Within DFT (LDA), InGa3NP2As (Pmm2) (biaxially strained by -1.5% in the (001) plane) is found to have a calculated band gap of 0.0 eV.

Within optB88-vdW, SrZn2Ag3 (P6/mmm) (in the unit cell of SrMg2Ag3) is found to have a calculated band gap of 0.0 eV.